DFT results

## CdHgBi2As2 (Pm, No. 6)
rev-vdW-DF2 results
remark: doubtful: it includes the strain energy of another functional's geometry
ΔH_mix relative to HgBiAs (P3m1) and CdBiAs (P3m1): 3.567 meV/atom